We ran r2SCAN+rVV10//rev-vdW-DF2 on CH2C(CH2)N adsorbed on Ni-terminated δ-Ni2Si(100) (axes b < a < c) (remark: the same calculation in rev-vdW-DF2 missed its lab check) and found that its formation energy relative to CH4(g), NH3(g) and H2(g) is 3.41 eV.

When interstitial N in beta-Ga2O3 (space group C2/m) (charge +2, C1 symmetry, local vibrational mode: the 2nd highest of 2) is calculated with r²SCAN (remark: its lab check passed, but had no case like this), the harmonic ¹⁴N → ¹⁵N isotope shift for the defect N atom is -20.4 cm-1 and the Δω_harm (¹⁶O → ¹⁸O at an O site 1.39 Å from the defect N) is -11.0 cm-1.

We ran ωB97M-V/SMD//B3LYP-D4 on the second transition state in the aqueous cleavage of the Si-O bond of SiF3-OSiF3 (a cluster model of SiO2) by acid hydrolysis with H3O⁺ (3 further explicit waters, etchant at 1 mol/L, associative path; at this point: H transfer) and found that its bond order (Wiberg) of the Si–O linkage to the departing fragment is 0.63, its partial charge on the central Si from IAO population analysis is 2.06 e and its IAO charge on the leaving O is -1.02 e.

When the gas-phase dissociative ionization e⁻ + Mo(CO)3(PMe3) → Mo(CO)3 + PMe3⁺ + 2 e⁻ is calculated with B2GP-PLYP-D3(BJ)//ωB97X-D3(BJ) (remark: not checked against measurements), the 0 K thermochemical limit for the reaction is 9.68 eV.

We ran optB88-vdW//rev-vdW-DF2 on the Al(C2H5)Br2* → AlBr2* + C2H5* reaction on aluminum-terminated γ-TiAl(110) (remark: the same calculation in rev-vdW-DF2 missed its lab check) and found that its activation energy from the adsorbed reactant is 0.30 eV and its saddle-point energy with respect to the gaseous reactant is -1.58 eV.

We ran scalar-relativistic r2SCAN on the barium–rhenium neutral-atom pair in isolation (lowest-energy state found, ratio of the interatomic potential to the unscreened nuclear repulsion) (remark: not checked against measurements) and found that its interatomic screening function at 0.4 Å separation is 0.0581, its interatomic screening function at 0.45 Å separation is 0.0453, its interatomic screening function at 0.5 Å separation is 0.0362, its interatomic screening function at 0.6 Å separation is 0.0239, its interatomic screening function at 0.7 Å separation is 0.0161 and its interatomic screening function at 0.8 Å separation is 0.0109.

We ran CCSD(T)//PBE0-D3(BJ) on the gas-phase reaction LaCl3(SMe2) → LaCl3 + Me2S (remark: not checked against measurements) and found that its reaction enthalpy for bond cleavage at 298 K is 104.1 kJ/mol.

When the reaction RuO2H(g) + e⁻ → RuO2⁺(g) + H⁻(g) + e⁻ is calculated with PBE0-D3(BJ)//ωB97X-D3(BJ) (remark: not checked against measurements), the 0 K thermochemical limit for the reaction is 11.92 eV.

When trimethylaluminium adsorbed on a full inhibitor layer of acetic acid (bound by AcOH + OH* → C2H3O2* + H2O; 5.4 per nm²), less one molecule per cell, on amorphous Al2O3 with 7.2 OH per nm² (1.11 nm² cell) is calculated with r2SCAN+rVV10 (remark: not checked against measurements; one patch of a glass that a learned potential made; the reference layer relaxed to a lower form; the slab has a lower form), the adsorption energy of the intact molecule, negative when bound is -1.50 eV.

We ran r2SCAN-D4//ωB97X-D3(BJ) on the reaction Si2H5Cl(g) + e⁻ → Si2H5⁺(g) + Cl(g) + 2e⁻ (parent molecule: chlorodisilane) (remark: not checked against measurements) and found that its 0 K thermochemical limit for the reaction is 12.25 eV.

We ran B2GP-PLYP-D3(BJ)//ωB97X-D3(BJ) on gaseous TeF2 (name: tellurium difluoride) (remark: not checked against measurements) and found that its first vertical ionization energy is 9.26 eV, its IE_ad is 9.19 eV, its EA_v is 0.68 eV and its E(neutral) − E(anion) at the anion's equilibrium geometry is 3.06 eV.

When an NbOI2-type monolayer of NbOCl2 (at -4% biaxial strain, relaxed from a polar start) is calculated with LDA (remark: not checked against measurements; it has no polar well), the lattice constant along the metal-oxygen chain axis is 3.668 Å, the lattice constant along the halogen-bridged axis is 6.327 Å, the vertical centre-to-centre distance between the highest and lowest atoms is 3.89 Å, the metal dimerization (long minus short metal-metal distance across the halogen bridges) is 0.637 Å, the 2D stress along the metal-oxygen chain axis (positive if tensile) is -7.57 N/m and the 2D stress along the halogen-bridged axis (positive if tensile) is -2.90 N/m.